Calculated properties

## lanthanum iron cobalt boride LaFeCoB2 (No. 119)
GGA-PBEsol results
lowest optical phonon at the zone centre (negative if imaginary): 121.0 cm⁻¹

## intermetallic PtAu4Cu5 (No. 123)
EAM (force field) results
lowest optical phonon at the zone centre (negative if imaginary): 33.87 cm⁻¹

## calcium lanthanum phosphide CaLa2P (No. 166)
PET-OMat-S (machine-learned potential) results
lowest optical phonon at the zone centre (negative if imaginary): 51.64 cm⁻¹

## intermetallic Mg4Pt2PdAu (No. 166)
PET-OMat-S (machine-learned potential) results
lowest optical phonon at the zone centre (negative if imaginary): 61.88 cm⁻¹

## titanium germanide Ti3Ge (No. 63)
LDA results
lowest optical phonon at the zone centre (negative if imaginary): 137.1 cm⁻¹

## Ti2CoCu (Fm-3m)
PET-OMat-S (machine-learned potential) results
lowest optical phonon at the zone centre (negative if imaginary): 89.52 cm⁻¹

## tantalum molybdenum selenide TaMoSe4 (No. 6)
rVV10 results
lowest optical phonon at the zone centre (negative if imaginary): 64.37 cm⁻¹

## Au7Ag5 (C2/m)
GGA-PBEsol results
lowest optical phonon at the zone centre (negative if imaginary): 43.85 cm⁻¹

## intermetallic Ru2Co3Ni (No. 156)
GGA-PBEsol results
lowest optical phonon at the zone centre (negative if imaginary): 84.64 cm⁻¹

## intermetallic TiV5Mn4 (No. 123)
PET-OMat-S (machine-learned potential) results
lowest optical phonon at the zone centre (negative if imaginary): 76.34 cm⁻¹

## intermetallic Ti2Ni3Cu (No. 164)
GGA-PBEsol results
lowest optical phonon at the zone centre (negative if imaginary): 98.72 cm⁻¹

## calcium vanadium oxide Ca2V2O7 (No. 12)
GGA-PBEsol results
lowest optical phonon at the zone centre (negative if imaginary): 117.7 cm⁻¹

## Ga2SSeTe (No. 8)
SevenNet-0+D3(BJ) (machine-learned potential) results
lowest optical phonon at the zone centre (negative if imaginary): 44.37 cm⁻¹

## RuCo2Ni (P-6m2)
SevenNet-l3i5 (machine-learned potential) results
lowest optical phonon at the zone centre (negative if imaginary): 82.06 cm⁻¹

## Hf4TiC5 (I4/m)
MACE-MPA-0 (machine-learned potential) results
lowest optical phonon at the zone centre (negative if imaginary): 149.1 cm⁻¹

## intermetallic W4Mn (No. 87)
GGA-PBEsol results
lowest optical phonon at the zone centre (negative if imaginary): 140.1 cm⁻¹

## AsHfSbZr (No. 187)
PET-OMat-S (machine-learned potential) results
lowest optical phonon at the zone centre (negative if imaginary): 73.72 cm⁻¹

## intermetallic BaHfAu2Ga2 (No. 187)
GGA-PBEsol results
lowest optical phonon at the zone centre (negative if imaginary): 57.82 cm⁻¹

## CF2Sc2 (No. 164)
vdW-DF3-opt1 results
lowest optical phonon at the zone centre (negative if imaginary): 186.2 cm⁻¹

## intermetallic Pt2AuCu (No. 166)
EAM (force field) results
lowest optical phonon at the zone centre (negative if imaginary): 43.88 cm⁻¹

## intermetallic AuSnBi (No. 156)
GGA-PBEsol results
lowest optical phonon at the zone centre (negative if imaginary): 81.92 cm⁻¹

## Pb3S2Se4Sn3 (No. 164)
GGA-PBEsol results
lowest optical phonon at the zone centre (negative if imaginary): 31.59 cm⁻¹

## intermetallic MnFe2CoPt2 (No. 99)
MACE-MPA-0 (machine-learned potential) results
lowest optical phonon at the zone centre (negative if imaginary): 64.77 cm⁻¹

## AsMnS4 (No. 12)
rVV10 results
lowest optical phonon at the zone centre (negative if imaginary): 115.4 cm⁻¹